Relaxed structures from a DFT study of a Ge vacancy near the interface of HfO2/SiO2 on Si0.75Ge0.25(001) strained to Si

They can include metastable forms and reference structures, such as a clean host or a free molecule. Learned potentials proposed many of the starting structures, and made any amorphous part.

A periodic cell (Ge21H4Hf33O130Si100, charge -1, net moment 1 μB), relaxed in HSE06:
288
Lattice="10.8885 0 0 0 10.8885 0 1.0626 -0.3853 38.1647" pbc="T T T"
O 2.867 2.47 0.111
Si 1.539 1.517 0.151
O 8.2 8.1 0.185
O 1.97 10.844 0.159
Si 3.928 3.723 0.285
Si 9.392 9.204 0.298
Si 2.051 7.32 0.449
Si 7.465 1.751 0.527
Si 9.14 3.479 0.538
Si 7.02 7.011 0.452
Si 2.857 9.594 0.929
Ge 5.25 8.291 1.516
Si 2.982 5.483 1.625
Si 0.111 8 1.593
Ge 0.107 2.551 1.735
Si 5.637 2.711 1.653
Ge 8.206 5.326 1.717
Si 8.419 10.859 1.693
H 3.528 0.428 2.215
Ge 6.902 9.461 2.941
Ge 1.528 4.098 2.96
Si 9.71 6.649 3.003
Si 1.582 9.284 2.957
Si 4.377 1.323 3.065
Si 4.374 6.686 3.088
Si 9.768 1.161 3.181
Si 6.916 3.986 3.161
Ge 8.346 8.072 4.348
Si 8.361 2.595 4.434
Ge 2.917 2.671 4.375
Si 0.163 5.366 4.426
Si 2.916 7.995 4.398
Si 0.337 10.717 4.407
Si 5.638 10.806 4.439
Si 5.651 5.365 4.532
Si 9.774 9.414 5.723
Si 1.587 1.265 5.796
Si 7.003 1.252 5.78
Si 4.262 4.008 5.805
Si 9.722 3.981 5.798
Si 1.551 6.691 5.767
Si 7.025 6.735 5.844
Si 4.26 9.419 5.774
Ge 5.614 2.605 7.148
Ge 11.062 8.03 7.149
Ge 8.403 10.779 7.13
Si 2.96 -0.064 7.162
Si 0.209 2.621 7.164
Ge 2.902 5.361 7.189
Si 8.403 5.375 7.177
Si 5.643 8.094 7.181
Si 9.746 1.268 8.537
Ge 6.99 4.022 8.541
Ge 1.557 9.461 8.528
Si 4.292 1.261 8.588
Si 1.542 3.986 8.564
Si 4.307 6.722 8.557
Si 9.723 6.699 8.6
Si 7.022 9.436 8.551
Si 5.703 -0.069 9.927
Si 11.042 -0.1 9.913
Ge 8.358 2.606 9.946
Si 2.953 2.685 9.909
Si 5.628 5.373 9.946
Si 11.1 5.351 9.949
Si 8.364 8.088 9.942
Ge 2.957 8.087 9.956
Si 1.558 1.291 11.136
Si 9.703 4.023 11.28
Si 1.562 6.717 11.328
Si 6.983 6.737 11.281
Si 4.378 9.472 11.281
Si 7.002 1.253 11.396
Si 4.309 4.021 11.357
Si 9.697 9.452 11.351
Ge 2.971 0.018 12.514
Ge 11.059 2.567 12.538
Ge 8.337 5.392 12.685
Si 2.986 5.453 12.7
Ge 5.685 8.103 12.741
Si 11.1 8.096 12.68
Si 8.343 -0.109 12.793
Si 5.664 2.646 12.76
Ge 1.565 3.992 13.87
Si 1.648 9.511 13.88
Si 9.767 1.238 14.066
Si 4.293 1.253 14.08
Si 9.742 6.771 14.071
Si 6.983 4.027 14.152
Si 4.24 6.835 14.187
Ge 7.037 9.438 14.337
Si 2.645 2.432 15.225
Si 10.916 5.132 15.213
Si 0.555 0.109 15.292
Si 8.71 2.898 15.308
Si 5.852 5.691 15.441
Si 3.266 8.698 15.355
Si 5.063 10.336 15.392
Si 8.258 7.76 15.62
O 1.575 1.307 15.735
O 9.815 4.027 15.784
O 7.078 6.672 15.895
H 0.787 5.734 16.329
O 3.059 3.241 16.575
O 8.175 2.151 16.664
O 11.206 10.195 16.712
H 5.306 -0.134 16.803
O 2.5 8.61 16.843
O 5.126 5.351 16.866
O 8.909 8.021 17.117
Si 1.295 9.323 17.682
Si 2.601 3.337 18.115
O 6.499 3.525 18.072
Si 7.879 2.688 18.154
O 1.086 3.948 18.25
O 10.05 5.879 18.175
Si 5.325 4.614 18.275
Si 9.803 7.468 18.356
O 11.237 8.211 18.38
O 9.244 3.438 18.647
O 2.676 1.865 18.75
O 3.841 4.167 18.784
Si 10.518 4.458 18.81
O 1.961 10.228 18.853
O 7.476 1.477 19.121
O 5.939 5.549 19.451
Si 2.058 0.724 19.688
O 9.034 7.733 19.791
O 11.444 1.241 20.054
O 6.664 10.072 20.147
Si 7.531 0.542 20.417
O 10.724 4.699 20.384
O 9.12 0.25 20.637
O 2.913 0.569 21.044
Si 6.379 5.188 20.967
Si 10.388 1.028 21.229
O 7.821 4.54 21.259
Si 9.207 7.987 21.383
Hf 5.996 8.797 21.47
O 5.275 4.17 21.612
O 6.372 6.664 21.661
O 7.061 1.221 21.796
O 3.248 5.775 21.847
O 10.361 8.95 21.781
Hf 9.713 4.467 21.992
O 4.146 8.244 22.043
O 10.036 2.416 22.066
O 9.323 6.577 22.234
O 7.857 8.556 22.198
O 2.848 3.164 22.343
O 1.555 7.715 22.33
Si 3.885 4.383 22.37
O 11.045 0.288 22.513
Si 3.017 7.205 22.546
O 5.418 10.27 22.744
Hf 3.13 1.052 22.948
O 11.274 4.821 23.318
Hf 0.698 9.251 23.302
Hf 7.58 6.65 23.487
O 2.594 9.97 23.457
Hf 6.577 0.87 23.686
O 4.891 1.959 23.729
O 1.583 1.841 23.894
O 3.839 4.615 24.024
O 6.466 5.033 23.991
Hf 10.437 1.565 24.126
O 8.853 4.888 24.117
O 8.405 2.006 24.165
O 3.355 7.231 24.217
O 5.881 7.633 24.198
Hf 4.446 9.216 24.294
Hf 1.837 3.852 24.351
O 11.463 7.854 24.836
Hf 10.426 6.059 24.896
O 8.729 7.468 24.937
O 10.637 10.634 24.905
O 6.215 10.186 25.063
O 3.706 0.366 25.218
Hf 7.497 3.634 25.178
Hf 5.038 5.945 25.159
O 11.005 3.091 25.43
O 1.378 5.512 25.623
O 6.573 1.709 25.685
Hf 4.535 2.224 25.861
O 2.713 3.037 26.069
O 5.585 4.038 26.096
Hf 2.157 7.343 26.192
O 3.706 8.806 26.191
O 6.698 6.31 26.484
O 3.759 6.058 26.686
O 8.607 9.808 26.685
O 9.795 6.045 26.771
Hf 6.824 -0.197 26.921
Hf 8.31 7.619 26.939
O 1.453 0.809 27.014
O 1.282 9.155 27.04
Hf 10.527 10.462 26.963
O 7.989 3.798 27.067
Hf 3.013 10.509 27.065
O 9.928 1.492 27.211
Hf 0.946 2.75 27.346
O 4.69 0.94 27.498
O 6.503 8.862 27.705
Hf 6.518 4.967 28.057
O 1.952 6.946 28.247
O 9.979 7.98 28.188
O 7.264 1.198 28.335
O 10.389 3.965 28.356
Hf 8.88 2.548 28.543
O 2.246 3.838 28.5
O 4.916 3.744 28.633
Hf 3.388 5.511 28.689
O 8.029 6.226 28.697
Hf 9.962 5.905 28.925
O 5.233 6.445 29.012
O 2.76 9.784 29.032
O 10.622 10.373 29.035
Hf 0.83 8.553 29.159
Hf 5.609 1.95 29.366
O 0.919 1.924 29.501
Hf 5.792 8.378 29.535
O 7.307 3.519 29.568
O 5.431 10.55 29.788
O 3.742 1.583 30.041
O 11.072 6.979 30.284
O 9.276 1.928 30.429
Hf 2.346 3.023 30.391
O 7.407 8.257 30.511
O 2.904 5.142 30.57
Hf 10.893 0.535 30.743
Hf 3.635 10.444 30.652
O 9.555 4.724 30.893
O 4.416 8.542 31.002
O 0.875 9.406 31.061
O 5.848 2.572 31.403
Hf 7.936 3.296 31.572
O 1.952 0.922 31.708
O 1.048 3.734 31.846
Si 10.576 4.561 32.126
Si 7.73 8.452 32.08
O 7.07 4.98 32.231
O 3.495 3.431 32.26
Hf 11.173 7.92 32.349
O 9.884 0.151 32.435
O 2.405 7.256 32.401
O 9.182 7.889 32.36
O 7.476 9.998 32.437
Si 4.833 2.652 32.683
Hf 2.522 5.241 32.684
O 7.803 1.739 32.767
O 11.248 5.854 32.81
O 3.203 9.901 32.776
O 6.508 7.645 32.879
O 4.26 1.156 32.998
Si 8.408 0.287 33.074
Si 2.743 0.53 33.101
O 4.736 6.015 33.088
Hf 4.083 8.021 33.056
O 9.7 3.661 33.194
Si 6.382 5.998 33.244
O 5.434 3.343 34.026
O 11.177 8.729 34.149
O 1.88 0.842 34.382
O 2.563 5.375 34.641
O 8.246 0.075 34.684
O 7.178 5.909 34.651
Si 9.934 3.469 34.861
O 3.442 7.845 34.905
O 11.493 2.982 35.094
O 8.783 2.491 35.379
O 3.455 2.554 35.42
O 9.578 4.918 35.44
O 9.284 7.452 35.441
Si 1.904 2.03 35.5
Si 5.085 2.775 35.542
O 6.182 1.557 35.627
Si 2.564 6.665 35.63
Si 10.767 8.138 35.597
Si 7.792 1.236 35.715
Si 8.454 6.083 35.661
O 1.012 7.031 35.924
O 1.718 1.397 36.946
O 5.352 3.692 36.851
O 10.771 9.165 36.87
O 7.793 5.988 37.124
O 3.195 6.343 37.072
O 8.105 0.773 37.209
H 10.635 3.485 37.343

A periodic cell (Ge21H4Hf33O130Si100, charge -1, net moment 1 μB), relaxed in HSE06:
288
Lattice="10.8885 0 0 0 10.8885 0 1.0626 -0.3853 38.1647" pbc="T T T"
O 2.827 2.545 0.102
H 1.73 0.278 0.215
Si 1.419 1.728 0.169
O 8.24 8.132 0.203
O 2.901 8.592 0.219
Si 3.979 3.711 0.291
Si 9.446 9.225 0.296
Si 2.054 7.198 0.393
Si 7.463 1.768 0.524
Si 9.078 3.555 0.535
Si 7.034 7.077 0.463
Si 3.462 9.745 1.364
Si 3.067 5.467 1.631
Si 0.204 8.052 1.585
Si 8.488 0.009 1.679
Si 5.604 2.603 1.678
Ge 0.05 2.716 1.786
Ge 8.164 5.378 1.754
Ge 5.43 8.294 1.802
Si 4.246 1.001 2.802
Ge 1.608 4.115 3.006
Si 9.784 6.662 2.983
Si 1.678 9.35 2.962
Ge 7.071 9.535 3.073
Si 9.815 1.195 3.187
Si 6.895 3.941 3.153
Si 4.38 6.654 3.18
Ge 3.008 2.532 4.261
Si 5.63 -0.029 4.411
Si 8.377 2.596 4.44
Si 0.215 5.378 4.441
Si 2.927 8.009 4.444
Ge 8.454 8.053 4.397
Si 0.384 10.735 4.413
Si 5.682 5.317 4.567
Si 1.638 1.278 5.79
Si 7.011 1.258 5.781
Si 4.265 3.934 5.769
Si 9.754 3.983 5.792
Si 1.573 6.698 5.804
Si 7.067 6.72 5.845
Si 4.317 9.428 5.773
Si 9.841 9.427 5.752
Ge 8.427 10.784 7.124
Si 3.001 -0.062 7.158
Si 0.246 2.623 7.157
Ge 5.643 2.607 7.16
Ge 2.935 5.326 7.169
Si 8.442 5.372 7.185
Ge 0.218 8.044 7.19
Si 5.684 8.089 7.179
Si 9.78 1.266 8.53
Ge 7.022 4.023 8.547
Si 4.341 6.702 8.54
Ge 1.609 9.473 8.546
Si 4.324 1.259 8.594
Si 1.57 3.983 8.567
Si 9.752 6.702 8.612
Si 7.058 9.433 8.552
Si 5.735 -0.074 9.927
Si 11.075 -0.096 9.917
Ge 8.392 2.601 9.944
Si 2.981 2.682 9.913
Si 5.66 5.373 9.949
Si 8.392 8.089 9.95
Si 11.131 5.35 9.953
Ge 3 8.075 9.952
Si 1.586 1.293 11.144
Si 9.73 4.021 11.281
Si 1.593 6.717 11.328
Si 7.009 6.739 11.286
Si 4.411 9.467 11.281
Si 7.032 1.251 11.396
Si 4.338 4.019 11.359
Si 9.729 9.453 11.354
Ge 3 0.013 12.514
Ge 11.085 2.568 12.543
Ge 8.363 5.391 12.685
Si 3.013 5.452 12.701
Ge 5.712 8.104 12.746
Si 11.13 8.094 12.681
Si 8.371 -0.11 12.795
Si 5.692 2.643 12.761
Ge 1.59 3.995 13.874
Si 1.674 9.511 13.882
Si 9.79 1.24 14.069
Si 4.319 1.252 14.083
Si 9.767 6.771 14.071
Si 7.008 4.028 14.153
Si 4.263 6.839 14.188
Ge 7.061 9.441 14.339
Si 2.666 2.431 15.226
Si 10.939 5.133 15.217
Si 0.577 0.108 15.291
Si 8.732 2.9 15.312
Si 5.873 5.693 15.439
Si 3.288 8.7 15.361
Si 5.087 10.337 15.397
Si 8.279 7.761 15.617
O 1.599 1.303 15.735
O 9.839 4.027 15.789
O 7.102 6.67 15.896
H 0.808 5.736 16.334
O 3.071 3.241 16.578
O 8.19 2.155 16.666
O 11.223 10.193 16.709
H 5.332 -0.134 16.808
O 2.519 8.612 16.849
O 5.137 5.356 16.86
O 8.926 8.029 17.114
Si 1.31 9.323 17.683
Si 2.608 3.341 18.116
O 6.506 3.534 18.066
Si 7.885 2.694 18.153
O 10.059 5.884 18.174
O 1.093 3.952 18.253
Si 5.331 4.62 18.269
Si 9.815 7.473 18.355
O 11.25 8.213 18.383
O 9.249 3.443 18.651
O 2.68 1.871 18.756
O 3.848 4.174 18.782
Si 10.524 4.463 18.81
O 1.969 10.233 18.855
O 7.474 1.486 19.121
O 5.94 5.556 19.447
Si 2.057 0.73 19.688
O 9.04 7.739 19.787
O 11.44 1.244 20.049
O 6.655 10.082 20.145
Si 7.525 0.551 20.417
O 10.724 4.707 20.386
O 9.113 0.257 20.636
O 2.907 0.577 21.048
Si 6.368 5.197 20.965
Si 10.383 1.036 21.224
O 7.809 4.551 21.262
Si 9.2 7.996 21.38
Hf 5.984 8.808 21.467
O 5.261 4.181 21.609
O 6.357 6.673 21.658
O 7.054 1.228 21.796
O 3.234 5.786 21.843
O 10.348 8.964 21.783
Hf 9.704 4.477 21.988
O 4.132 8.256 22.037
O 10.026 2.424 22.06
O 9.316 6.587 22.233
O 7.846 8.561 22.189
O 2.834 3.175 22.34
O 1.541 7.727 22.328
Si 3.87 4.394 22.366
O 11.041 0.3 22.51
Si 3.004 7.218 22.541
O 5.409 10.279 22.744
Hf 3.116 1.065 22.949
O 11.26 4.831 23.317
Hf 0.686 9.263 23.301
Hf 7.568 6.659 23.48
O 2.583 9.981 23.459
Hf 6.563 0.881 23.686
O 4.878 1.97 23.728
O 1.568 1.854 23.895
O 3.824 4.627 24.021
O 6.452 5.044 23.99
Hf 10.422 1.577 24.119
O 8.838 4.899 24.114
O 8.39 2.019 24.163
O 3.341 7.243 24.212
O 5.867 7.645 24.192
Hf 1.823 3.864 24.349
Hf 4.433 9.227 24.293
O 11.446 7.867 24.834
O 10.618 -0.242 24.902
Hf 10.408 6.072 24.893
O 8.71 7.479 24.935
O 6.197 10.198 25.065
O 3.69 0.381 25.221
Hf 7.482 3.646 25.176
Hf 5.023 5.958 25.153
O 10.987 3.101 25.426
O 1.36 5.524 25.621
O 6.558 1.721 25.686
Hf 4.519 2.236 25.862
O 2.697 3.049 26.066
O 5.569 4.052 26.094
Hf 2.14 7.357 26.186
O 3.688 8.819 26.189
O 6.674 6.327 26.484
O 3.74 6.07 26.678
O 8.586 9.818 26.684
O 9.773 6.056 26.766
Hf 6.806 -0.184 26.923
Hf 8.288 7.632 26.937
O 1.433 0.819 27.012
O 1.265 9.169 27.038
Hf 10.507 10.474 26.959
O 7.969 3.813 27.067
Hf 2.996 10.521 27.066
O 9.906 1.503 27.213
Hf 0.923 2.76 27.339
O 4.672 0.954 27.501
O 6.479 8.882 27.718
Hf 6.496 4.981 28.055
O 1.932 6.956 28.239
O 9.962 7.994 28.18
O 7.242 1.208 28.342
O 10.369 3.976 28.352
Hf 8.857 2.562 28.544
O 2.223 3.846 28.492
O 4.893 3.756 28.629
Hf 3.368 5.52 28.674
O 8.009 6.24 28.692
Hf 9.942 5.918 28.917
O 5.206 6.461 29.011
O 2.748 9.791 29.034
O 10.601 10.383 29.032
Hf 0.813 8.567 29.152
Hf 5.581 1.959 29.368
O 0.897 1.933 29.497
Hf 5.752 8.396 29.546
O 7.281 3.533 29.567
O 5.397 10.566 29.803
O 3.713 1.593 30.044
O 11.049 6.997 30.278
O 9.257 1.949 30.429
Hf 2.32 3.034 30.383
O 7.368 8.265 30.517
O 2.879 5.155 30.555
Hf 10.869 0.55 30.737
Hf 3.601 10.453 30.67
O 9.52 4.75 30.873
O 4.389 8.563 31.033
O 0.865 9.423 31.054
O 5.82 2.592 31.402
Hf 7.903 3.32 31.571
O 1.923 0.934 31.717
O 1.01 3.755 31.825
Si 10.54 4.589 32.106
Si 7.695 8.47 32.084
O 7.042 5.003 32.243
O 3.463 3.446 32.255
Hf 11.142 7.944 32.34
O 9.859 0.157 32.425
O 2.372 7.279 32.409
O 9.151 7.912 32.358
O 7.445 10.018 32.435
Si 4.802 2.67 32.681
Hf 2.485 5.258 32.653
O 7.784 1.756 32.759
O 11.214 5.879 32.79
O 3.163 9.918 32.82
O 6.478 7.667 32.893
O 4.23 1.173 32.997
Si 8.386 0.303 33.067
Si 2.71 0.555 33.117
O 4.701 6.034 33.086
Hf 4.036 8.036 33.096
O 9.649 3.709 33.179
Si 6.345 6.021 33.25
O 5.416 3.357 34.021
O 11.157 8.747 34.143
O 1.851 0.901 34.394
O 2.499 5.326 34.606
O 8.236 0.096 34.678
O 7.124 5.942 34.67
Si 9.89 3.521 34.845
O 3.4 7.774 34.942
O 11.459 3.062 35.044
O 8.76 2.52 35.367
O 3.442 2.59 35.422
O 9.514 4.958 35.446
O 9.241 7.5 35.442
Si 1.869 2.123 35.477
Si 5.077 2.793 35.541
O 6.168 1.566 35.62
Si 2.493 6.589 35.623
Si 10.743 8.15 35.585
Si 7.781 1.256 35.709
Si 8.404 6.135 35.668
O 11.838 7.001 35.894
O 1.621 1.567 36.943
O 5.376 3.698 36.851
O 10.8 9.174 36.861
O 3.043 6.139 37.069
O 7.751 6.08 37.142
O 8.116 0.793 37.199
H 10.615 3.549 37.35

A periodic cell (Ge21H4Hf33O130Si100, charge -2), relaxed in HSE06:
288
Lattice="10.8885 0 0 0 10.8885 0 1.0626 -0.3853 38.1647" pbc="T T T"
O 2.818 2.64 0.086
O 8.263 8.067 0.148
O 2.495 8.916 0.105
Si 1.62 1.528 0.303
Si 3.966 3.799 0.284
Si 9.397 9.221 0.295
H 4.053 10.706 0.32
Si 1.996 7.377 0.407
Si 9.12 3.467 0.546
Si 7.084 6.982 0.481
Si 7.425 1.759 0.561
Si 2.751 10.379 0.967
Ge 5.329 8.27 1.447
Si 3.052 5.595 1.602
Si 0.121 8.08 1.624
Si 8.416 -0.013 1.697
Si 5.562 2.665 1.682
Ge 8.233 5.317 1.732
Ge 0.105 2.624 1.754
Si 4.091 1.137 2.787
Ge 1.554 4.19 2.934
Si 1.574 9.489 2.901
Ge 6.894 9.468 2.929
Si 9.716 6.689 3.009
Si 6.872 3.993 3.139
Si 4.428 6.769 3.081
Si 9.75 1.218 3.177
Si 5.538 -0.004 4.296
Ge 2.945 2.661 4.268
Si 2.93 8.121 4.313
Ge 8.345 8.117 4.35
Si 8.328 2.638 4.422
Si 0.18 5.423 4.418
Si 0.301 10.79 4.43
Si 5.639 5.396 4.522
Si 6.934 1.272 5.701
Si 1.562 6.795 5.704
Si 4.266 9.495 5.729
Si 9.757 9.459 5.729
Si 1.582 1.349 5.766
Si 4.235 4.021 5.75
Si 9.713 4.028 5.77
Si 7.019 6.769 5.828
Ge 8.352 -0.058 7.085
Si 2.95 -0.003 7.122
Ge 5.597 2.64 7.107
Si 11.083 2.676 7.143
Ge 2.894 5.421 7.12
Si 5.629 8.146 7.144
Ge 11.066 8.083 7.134
Si 8.399 5.418 7.159
Si 9.718 1.311 8.495
Si 1.531 4.056 8.523
Ge 6.977 4.057 8.507
Si 4.296 6.765 8.517
Ge 1.557 9.519 8.504
Si 7.002 9.481 8.527
Si 4.279 1.308 8.562
Si 9.72 6.745 8.578
Si 11.022 -0.052 9.879
Si 5.686 -0.027 9.906
Ge 8.344 2.646 9.921
Si 2.938 2.742 9.872
Si 5.616 5.415 9.911
Si 11.092 5.399 9.931
Ge 2.949 8.13 9.928
Si 8.352 8.134 9.914
Si 1.539 1.343 11.1
Si 4.296 4.066 11.33
Si 9.692 4.063 11.256
Si 1.553 6.763 11.309
Si 6.971 6.778 11.251
Si 4.365 9.511 11.263
Si 9.685 9.495 11.326
Si 6.989 1.293 11.374
Ge 2.95 0.062 12.483
Ge 11.048 2.609 12.519
Si 5.649 2.687 12.736
Ge 8.323 5.432 12.66
Si 2.974 5.493 12.681
Ge 5.675 8.138 12.723
Si 11.085 8.138 12.66
Si 8.331 -0.07 12.773
Ge 1.556 4.03 13.859
Si 1.635 9.553 13.859
Si 9.757 1.275 14.049
Si 4.277 1.29 14.053
Si 6.973 4.062 14.131
Si 9.729 6.808 14.053
Si 4.232 6.866 14.174
Ge 7.029 9.474 14.321
Si 2.633 2.463 15.21
Si 10.899 5.166 15.197
Si 0.544 0.144 15.277
Si 8.697 2.933 15.293
Si 3.256 8.733 15.329
Si 5.847 5.72 15.429
Si 5.049 10.373 15.365
Si 8.247 7.792 15.608
O 1.562 1.341 15.731
O 9.799 4.063 15.78
O 7.066 6.706 15.893
H 0.761 5.769 16.321
O 3.056 3.257 16.572
O 8.162 2.183 16.654
O 11.195 10.229 16.702
H 5.282 -0.093 16.779
O 2.489 8.64 16.823
O 5.14 5.358 16.865
O 8.899 8.037 17.116
Si 1.286 9.35 17.662
Si 2.597 3.355 18.108
O 6.485 3.518 18.103
Si 7.876 2.696 18.15
O 1.081 3.964 18.248
O 10.049 5.899 18.19
Si 5.323 4.624 18.273
Si 9.798 7.489 18.349
O 11.229 8.239 18.369
O 9.238 3.453 18.645
O 2.67 1.888 18.761
O 3.834 4.188 18.781
Si 10.513 4.471 18.808
O 1.956 10.247 18.841
O 7.501 1.472 19.118
O 5.937 5.556 19.457
Si 2.055 0.736 19.683
O 9.036 7.75 19.795
O 11.441 1.243 20.063
O 6.666 10.073 20.153
Si 7.535 0.544 20.419
O 10.721 4.695 20.387
O 9.12 0.243 20.657
O 2.913 0.57 21.041
Si 6.381 5.184 20.968
Si 10.391 1.022 21.241
O 7.822 4.532 21.262
Si 9.207 7.984 21.389
Hf 6 8.791 21.471
O 5.277 4.166 21.616
O 6.377 6.657 21.67
O 7.056 1.222 21.797
O 10.361 8.941 21.802
O 3.249 5.768 21.853
Hf 9.716 4.461 21.996
O 4.153 8.234 22.048
O 10.039 2.409 22.08
O 9.321 6.57 22.234
O 7.858 8.551 22.206
O 2.853 3.155 22.349
O 1.56 7.709 22.338
Si 3.887 4.377 22.375
O 11.052 0.28 22.521
Si 3.022 7.198 22.553
O 5.423 10.259 22.751
Hf 3.133 1.042 22.946
O 11.279 4.807 23.327
Hf 0.703 9.241 23.316
Hf 7.584 6.639 23.496
O 2.601 9.962 23.461
Hf 6.581 0.859 23.691
O 4.892 1.942 23.739
O 1.59 1.827 23.9
O 3.842 4.608 24.029
O 6.472 5.019 23.998
Hf 10.443 1.551 24.139
O 8.858 4.875 24.123
O 8.411 1.99 24.173
O 3.36 7.223 24.223
O 5.886 7.619 24.213
Hf 4.451 9.207 24.307
Hf 1.844 3.838 24.361
O 11.468 7.838 24.845
Hf 10.43 6.043 24.909
O 10.646 10.618 24.916
O 8.734 7.449 24.951
O 6.227 10.171 25.067
O 3.717 0.34 25.235
Hf 7.5 3.618 25.19
Hf 5.046 5.928 25.17
O 11.013 3.073 25.441
O 1.384 5.496 25.631
O 6.578 1.692 25.691
Hf 4.54 2.197 25.878
O 2.721 3.017 26.074
O 5.588 4.017 26.099
Hf 2.166 7.324 26.203
O 3.716 8.786 26.204
O 6.706 6.283 26.497
O 3.764 6.037 26.69
O 8.616 9.784 26.697
O 9.8 6.02 26.783
Hf 6.831 -0.221 26.93
O 1.465 0.785 27.024
Hf 8.316 7.594 26.958
Hf 10.536 10.44 26.979
O 7.994 3.773 27.077
O 1.291 9.132 27.053
Hf 3.023 10.482 27.091
O 9.937 1.469 27.221
Hf 0.953 2.724 27.361
O 4.703 0.909 27.509
O 6.509 8.842 27.72
Hf 6.526 4.939 28.075
O 9.984 7.954 28.202
O 7.272 1.171 28.344
O 1.968 6.927 28.254
O 10.395 3.938 28.369
O 2.254 3.812 28.504
Hf 8.887 2.519 28.562
O 4.927 3.712 28.64
Hf 3.396 5.486 28.7
O 8.034 6.201 28.712
Hf 9.967 5.874 28.945
O 5.24 6.419 29.019
O 10.632 10.347 29.045
O 2.771 9.76 29.053
Hf 0.837 8.525 29.174
Hf 5.616 1.917 29.389
O 0.928 1.896 29.512
O 7.319 3.494 29.582
Hf 5.792 8.356 29.556
O 5.44 10.529 29.812
O 3.743 1.552 30.047
O 11.086 6.941 30.284
O 9.286 1.895 30.437
Hf 2.355 2.997 30.402
O 7.404 8.228 30.53
O 2.912 5.114 30.571
Hf 3.644 10.417 30.686
Hf 10.903 0.504 30.765
O 9.566 4.685 30.917
O 4.423 8.515 31.022
O 0.876 9.372 31.071
O 5.855 2.536 31.411
Hf 7.946 3.265 31.596
O 1.953 0.882 31.734
O 1.063 3.701 31.854
Si 7.737 8.411 32.102
Si 10.588 4.518 32.153
O 7.074 4.943 32.246
O 3.507 3.399 32.254
O 9.887 0.123 32.445
O 2.416 7.221 32.415
O 9.191 7.842 32.351
Hf 11.182 7.885 32.373
O 7.49 9.957 32.463
Si 4.837 2.614 32.695
Hf 2.536 5.206 32.703
O 7.805 1.7 32.768
O 11.26 5.821 32.816
O 3.205 9.861 32.8
O 6.518 7.603 32.901
O 4.26 1.113 32.986
Si 8.415 0.254 33.099
Si 2.743 0.49 33.133
O 4.744 5.977 33.107
Hf 4.086 7.982 33.098
O 9.735 3.605 33.221
Si 6.392 5.955 33.273
O 5.431 3.306 34.032
O 11.162 8.725 34.143
O 1.898 0.784 34.425
O 2.543 5.321 34.647
O 8.251 0.056 34.705
O 7.196 5.859 34.669
Si 9.964 3.421 34.908
O 3.438 7.769 34.926
O 11.506 2.891 35.17
O 3.464 2.509 35.437
O 8.774 2.471 35.386
O 9.616 4.894 35.433
O 9.274 7.432 35.421
O 6.181 1.532 35.636
Si 1.931 1.94 35.59
Si 5.09 2.757 35.567
Si 2.528 6.606 35.649
Si 10.748 8.131 35.598
Si 7.79 1.215 35.744
Si 8.478 6.046 35.683
O 11.868 7.003 35.883
O 5.391 3.72 36.824
O 10.779 9.17 36.852
O 1.812 1.245 37.015
O 7.843 5.943 37.145
O 3.083 6.236 37.105
O 8.106 0.759 37.23
H 10.592 3.47 37.341
